Calculated properties

Q: What does PBEsol give for the (111) facet of Sc6Si2C [Fm-3m, no. 225] (t_film = 5.0 Å)?
A: The surface energy is 1.35 J/m².

Task: estimate the rMS-RPBEl result for the (110) surface of Ca3Ga4Si2 [C2/m] (7.8 Å film) (remark: doubtful: it includes the strain energy of another functional's geometry).
Answer: surface energy 0.96 J/m²